Computed values

According to optB88-vdW, Sn4SSe3 in Cc (remark: doubtful: it includes the strain energy of another functional's geometry) has an E − E(Pm ordering) of -0.661 meV atom⁻¹.
According to rigid-ion Morse (force field), MgZn2O3 in Cm (uniaxially strained by +1% along [010]) has an E_strain of 0.333 meV atom⁻¹ and an axial stress under uniaxial loading (tensile positive) of 0.908 GPa.
According to PET-OMAD-S (machine-learned potential), TiSi2TaC4 in P3m1 has a lowest optical phonon frequency at Γ (imaginary shown as negative) of 75.95 cm^-1.
At the PET-OMAD-S (machine-learned potential) level, AlB3As4 in P-43m (remark: without LO-TO splitting) shows a maximum zone-center phonon frequency (no LO-TO splitting) of 641 cm^-1.
According to HSE06 hybrid DFT, a sheet of BN (+1.6% biaxial strain in its plane) has a calculated energy gap of 5.6 eV.
At the r2SCAN meta-GGA level, 3C-BaCrO3 (remark: not the ground state) shows a DOS within ~0.2 eV of EF of 0.702 states/eV per atom, a spin polarization near the Fermi level of 100 %, a GH of 82.25 GPa, a Young's modulus (Voigt–Reuss–Hill average) of 214.2 GPa, a stiffness matrix element C11 of 230.7 GPa and a stiffness matrix element C12 of 154.8 GPa.
According to SevenNet-l3i5 (machine-learned potential), HfSnSi2O8 in I-4m2 ((110) plane strained biaxially by -2%) has an E_strain of 8.532 meV atom⁻¹ and a ⟨σ∥⟩ (tension positive) of -6.279 GPa.
At the MACE-MPA-0 (machine-learned potential) level, Hg2SbBr in P3m1 shows a formation enthalpy of -0.1 eV per atom.